Simulation summary

LaPaTe4 (lanthanum protactinium telluride) (space group P21/m) / r2SCAN+rVV10 / number of electrons in occupied 5s states per Te atom 1.7 / tellurium 5s band centre (filled states only, Fermi level at zero) -11.36 eV / number of electrons in occupied 5p states per Te atom 4.3 / tellurium 5p band centre (filled states only, Fermi level at zero) -3.02 eV
Fe2Rh5Ir5 (space group P-1) / DFT (r2SCAN) / density of states at the Fermi energy including spin-orbit interaction 0.92 per eV per atom / cohesive energy with SOC 5.70 eV atom⁻¹
O14P4Sn3 (space group P-1) / r2SCAN+rVV10 / E above hull 47 meV atom⁻¹ / cohesive energy E_c 5.21 eV atom⁻¹ / ρ_calc 3.68 g/cm3 / formation energy with SOC -2.132 eV atom⁻¹
AsAu2Ba2Sb (space group P-6m2) / r2SCAN+rVV10 / number of electrons in occupied 5p states per Sb atom 4.4 / antimony 5p band centre (filled states only, Fermi level at zero) -2.83 eV / number of electrons in occupied 4s states per As atom 1.8 / arsenic 4s band centre (filled states only, Fermi level at zero) -11.14 eV / number of electrons in occupied 4p states per As atom 4.4 / arsenic 4p band centre (filled states only, Fermi level at zero) -2.96 eV
W2FeIr9 intermetallic (space group P4/mmm) / DFT (r2SCAN) / elastic stiffness constant C11 579 GPa / elastic stiffness constant C12 233 GPa / elastic stiffness constant C13 230 GPa / elastic stiffness constant C33 559 GPa / elastic stiffness constant C44 247 GPa / elastic stiffness constant C66 275 GPa
VRu2Pt intermetallic (space group P4/mmm) / DFT (r2SCAN) / elastic stiffness constant C11 478 GPa / elastic stiffness constant C12 191 GPa / elastic stiffness constant C13 228 GPa / elastic stiffness constant C33 446 GPa / elastic stiffness constant C44 240 GPa / elastic stiffness constant C66 211 GPa
BaNiCuGa intermetallic (space group R3m) / DFT (r2SCAN) / barium 5d density of states at the Fermi energy per eV per barium atom 0.75 / nickel 3d density of states at the Fermi energy per eV per nickel atom 0.73 / copper 3d density of states at the Fermi energy per eV per copper atom 0.14 / gallium 4s density of states at the Fermi energy per eV per gallium atom 0.038 / gallium 4p density of states at the Fermi energy per eV per gallium atom 0.79
LaRhSb (lanthanum rhodium antimonide) (space group I41md) / r2SCAN+rVV10 / Drude plasma energy ħΩ_p 2.72 eV / root mean square (RMS) electron velocity on the Fermi surface 3.70 ×10⁵ m/s / λ × ρ_0 26.3 ×10⁻¹⁶ Ω m² / minimum plasma energy ħω_p 2.06 eV / largest principal value of ω_p 3.00 eV / ρλ along the most favorable axis 22.5 ×10⁻¹⁶ Ω m²
GaSn2Bi intermetallic (space group R3m) / r2SCAN+rVV10 / elastic stiffness constant C11 64.8 GPa / elastic stiffness constant C12 38.4 GPa / elastic stiffness constant C13 48.5 GPa / elastic stiffness constant C33 81.3 GPa / elastic stiffness constant C44 24.9 GPa / elastic stiffness constant C14 -5.9 GPa
BaO5Si2 (space group Pnma) / r2SCAN shifted to the HSE06 gap / E_onset (direct absorption, α = 1/μm) 6.96 eV / calculated absorption onset energy minus bandgap 0.35 eV / E_onset (direct absorption, α = 10/μm) 8.15 eV / 589 nm absorption coefficient due to k-conserving transitions 0.00 per μm / ideal solar cell efficiency η (thickness L = 0.5 μm, direct absorption) 0.0 %
CsRb2InBi2 (space group Ibam) / r2SCAN+rVV10 / calculated smallest direct gap including spin–orbit coupling (SOC) 0.08 eV
Y3Pt4Ge13 (yttrium platinum germanide) (space group Cc) / DFT (r2SCAN) / number of electrons in occupied 4p states per Ge atom 2.7 / germanium 4p band centre (filled states only, Fermi level at zero) -4.06 eV